transition-state theory on rev-vdW-DF2//r2SCAN+rVV10 gives imidazole adsorbed on amorphous SiO2 surface bearing 4.1 OH groups per nm² (cell footprint 1.45 nm²) (remark: not checked against measurements; one patch of a glass that a learned potential made; the slab has a lower form) an Arrhenius desorption activation energy of the intact molecule at 250 °C of 1.19 eV, a log10 k_des (k_des in s⁻¹) for desorption of the intact molecule at 150 °C of 2.7, a log10 k_des (k_des in s⁻¹) for desorption of the intact molecule at 250 °C of 5.5, a log10 k_des (k_des in s⁻¹) for desorption of the intact molecule at 350 °C of 7.3 and a log10 k_des (k_des in s⁻¹) for desorption of the intact molecule at 450 °C of 8.6.